Q: What does r2SCAN give for Ni$_2$RhS$_4$ (space group P$\bar{1}$, No. 2)?
A: The first-neighbor distance r(Ni–S) is 2.21 angstrom and the first-neighbor distance r(Rh–S) is 2.38 angstrom.

Task: estimate the r2SCAN result for Ni2In-type MnFeGe (space group P6$_3$/mmc, No. 194).
Answer: electric field gradient V$_{zz}$ at Mn 2.23 ×10²¹ V/m², η$_Q$(Mn) 0.00, magnitude of the Mn quadrupole coupling constant 17.8 MHz, frequency of the uppermost Mn NQR line 5.34 MHz, electric field gradient V$_{zz}$ at Fe -3.96 ×10²¹ V/m² and η$_Q$(Fe) 0.00